According to r2SCAN, the B_Si defect in β-Si3N4 (q = -1) (remark: such values missed their lab check; the frozen core may make Si's shifts 10 to 20% too large) has a mean initial-state Si 2p binding energy shift of 2 atoms at 2.8 Å from the defect centre, relative to the pristine crystal of -0.67 eV, a mean initial-state Si 2p binding energy shift of 2 atoms at 2.9 Å from the defect centre, relative to the pristine crystal of -0.61 eV and a mean initial-state Si 2p binding energy shift of 4 atoms at 3.0 Å from the defect centre, relative to the pristine crystal of -0.64 eV.